{"compound": "BiSbSeTe2", "space_group": "P2/m", "method": "DFT-r2SCAN", "remark": "doubtful: it includes the strain energy of another functional's geometry", "E_f [eV atom⁻¹]": -0.27}
{"compound": "Sn2Ge2Se3Te", "space_group": "Pm", "method": "rev-vdW-DF2", "E_f [eV atom⁻¹]": -0.30}
{"compound": "orthorhombic HfTa₂C₃", "space_group": "Immm", "method": "MACE-MPA-0 (machine-learned potential)", "E_f [eV atom⁻¹]": -0.82}
{"compound": "hexagonal MgAl₃B₈", "space_group": "P6/mmm", "method": "DFT-PBE", "E_f [eV atom⁻¹]": -0.10}
{"compound": "orthorhombic Na₂LiGaAs₂", "space_group": "Cmce", "method": "PET-OMat-S (machine-learned potential)", "E_f [eV atom⁻¹]": -0.56}
{"compound": "orthorhombic TiPdSi₂", "space_group": "Pmn2₁", "method": "DFT-PBE", "remark": "doubtful: it includes the strain energy of another functional's geometry", "E_f [eV atom⁻¹]": -0.50}
{"compound": "hexagonal ZrWC₂", "space_group": "P-6m2", "method": "DFT-PBE", "remark": "doubtful: it includes the strain energy of another functional's geometry", "E_f [eV atom⁻¹]": -0.14}
{"compound": "rock salt BaO", "space_group": "Fm-3m", "method": "DFT-PBEsol", "remark": "doubtful: it includes the strain energy of another functional's geometry", "E_f [eV atom⁻¹]": -2.53, "measured": "formation enthalpy -553.5 kJ/mol (NaCl type, 298 K)"}
{"compound": "ScHfRu2", "space_group": "P4/mmm", "method": "DFT-PBE", "E_f [eV atom⁻¹]": -0.68}
{"compound": "TiNbC2", "space_group": "R-3m", "method": "DFT-PBEsol", "E_f [eV atom⁻¹]": -0.81}
{"compound": "Fe2Co3Ni3", "space_group": "P4mm", "method": "DFT-PBE", "remark": "doubtful: it includes the strain energy of another functional's geometry", "E_f [eV atom⁻¹]": -0.04}
{"compound": "Hf3S3TeSe2", "space_group": "C2/m", "method": "DFT (LDA)", "remark": "doubtful: it includes the strain energy of another functional's geometry", "E_f [eV atom⁻¹]": -1.48}
{"compound": "Hf2TiCN2", "space_group": "P3m1", "method": "DFT-PBE", "E_f [eV atom⁻¹]": -1.48}
{"compound": "orthorhombic HfSn₂GeO₈", "space_group": "Immm", "method": "DFT-PBEsol", "E_f [eV atom⁻¹]": -2.15}
{"compound": "monoclinic ordered SrAl₁.₅In₀.₅S₄", "space_group": "Pm", "method": "PET-OMat-S+D3(BJ) (machine-learned potential)", "E_f [eV atom⁻¹]": -1.46}
{"compound": "trigonal Cd₂HgS₂Se", "space_group": "P3m1", "method": "PET-OMat-S (machine-learned potential)", "E_f [eV atom⁻¹]": -0.46}
{"compound": "tetragonal Pd₄SeO₃", "space_group": "I-42m", "method": "DFT-PBEsol", "E_f [eV atom⁻¹]": -0.35}
{"compound": "cubic PdSe₂", "space_group": "Pa-3", "method": "DFT-PBE", "remark": "doubtful: it includes the strain energy of another functional's geometry", "E_f [eV atom⁻¹]": -0.22}
{"compound": "orthorhombic TiTaSi₂", "space_group": "Immm", "method": "DFT-PBEsol", "remark": "doubtful: it includes the strain energy of another functional's geometry", "E_f [eV atom⁻¹]": -0.48}
{"compound": "monoclinic SnSiGeC₃", "space_group": "Cm", "method": "PBE+SOC", "remark": "doubtful: it includes the strain energy of another functional's geometry", "E_f [eV atom⁻¹]": 0.40}
{"compound": "orthorhombic AgCuAu₂Sn₂", "space_group": "Immm", "method": "DFT-PBE", "E_f [eV atom⁻¹]": -0.08}
{"compound": "AgGaSeTe", "space_group": "P3m1", "method": "PBE+D3(BJ)", "remark": "doubtful: it includes the strain energy of another functional's geometry", "E_f [eV atom⁻¹]": -0.17}
{"compound": "LaTiO3", "space_group": "I4/mcm", "method": "DFT (LDA)", "remark": "doubtful: it includes the strain energy of another functional's geometry", "E_f [eV atom⁻¹]": -3.55}
{"compound": "rutile VO₂", "space_group": "P4₂/mnm", "method": "DFT (LDA)", "E_f [eV atom⁻¹]": -2.70, "measured": "formation enthalpy -713 kJ/mol (tetragonal)"}
{"compound": "monoclinic In₄AlGaP₃As₃", "space_group": "Cm", "method": "DFT (LDA)", "remark": "doubtful: it includes the strain energy of another functional's geometry", "E_f [eV atom⁻¹]": -0.26}
{"compound": "rhombohedral SnBiSbTe₄", "space_group": "R3m", "method": "MACE-MPA-0 (machine-learned potential)", "remark": "doubtful: it includes the strain energy of another functional's geometry", "E_f [eV atom⁻¹]": -0.25}
{"compound": "monoclinic ordered In₀.₅Ga₀.₅AlO₃", "space_group": "Cm", "method": "DFT-PBE", "E_f [eV atom⁻¹]": -2.31}
{"compound": "SnGe4", "space_group": "C2/m", "method": "DFT-r2SCAN", "E_f [eV atom⁻¹]": 0.03}
{"compound": "orthorhombic W₃Pd₂GeSi₃", "space_group": "Fmm2", "method": "TPSS", "remark": "doubtful: it includes the strain energy of another functional's geometry", "E_f [eV atom⁻¹]": 0.07}
{"compound": "Li6Sb2Se3S3", "space_group": "P1", "method": "DFT-PBEsol", "E_f [eV atom⁻¹]": -0.89}
{"compound": "hexagonal CsCoCl₃", "space_group": "P6₃/mmc", "method": "DFT (LDA)", "remark": "doubtful: it includes the strain energy of another functional's geometry", "E_f [eV atom⁻¹]": -1.38}
{"compound": "Sc3InGa2N6", "space_group": "C2/m", "method": "PET-OMAD-S (machine-learned potential)", "E_f [eV atom⁻¹]": -1.03}